DFT results

According to r²SCAN, monoclinic zirconium disulfide (ZrS₂) in P2₁/c has an energy relative to the P42/nmc structure of -175.8 meV/atom.